Calculated properties

[PBEsol+DMFT] tetragonal manganese bismuth sulfide (MnBi2S4) (#141), chromium incorporated on the manganese sublattice, 1 out of 4: maximum PM-phase persistent d-shell moment = 4.667 μB, maximum instantaneous local moment of a d shell = 4.704 μB
[PBEsol+DMFT] tetragonal intermetallic Ni2AgCuIn8 (#89), (110) surface plane, d_slab = 4.6 Å: maximum PM-phase persistent d-shell moment = 0.076 μB, maximum instantaneous local moment of a d shell = 0.974 μB, mass enhancement m*/m = 1.105
[PBEsol+DMFT] Sr2MoWO6 (C2/m): maximum PM-phase persistent d-shell moment = 1.104 μB, maximum instantaneous local moment of a d shell = 1.978 μB, mass enhancement m*/m = 2.194
[PBEsol+DMFT] tetragonal calcium nickel antimonide (CaNi4Sb2) (#136), (100) surface plane, d_slab = 7.5 Å: maximum PM-phase persistent d-shell moment = 0.356 μB, maximum instantaneous local moment of a d shell = 1.001 μB, mass enhancement m*/m = 1.682
[PBEsol+DMFT] tetragonal intermetallic Sc3Ru2Al (#123): maximum PM-phase persistent d-shell moment = 0.047 μB, maximum instantaneous local moment of a d shell = 1.439 μB, mass enhancement m*/m = 1.050
[PBEsol+DMFT] monoclinic palladium copper bromide (PdCuBr6) (#12), two-dimensional crystal, 2 ML: maximum PM-phase persistent d-shell moment = 0.041 μB, maximum instantaneous local moment of a d shell = 1.004 μB, mass enhancement m*/m = 1.006
[PBEsol+DMFT] rhombohedral rhodium bismuth sulfide (RhBiS2) (#166), oxygen incorporated on the sulfur sublattice, 1 out of 14: maximum PM-phase persistent d-shell moment = 0.027 μB, maximum instantaneous local moment of a d shell = 1.170 μB
[PBEsol+DMFT] tetragonal manganese palladium antimonide (Mn3Pd12Sb) (#123), neutral palladium-site vacancy (site 1 of 5), supercell of 32 atoms: maximum PM-phase persistent d-shell moment = 4.194 μB, maximum instantaneous local moment of a d shell = 4.272 μB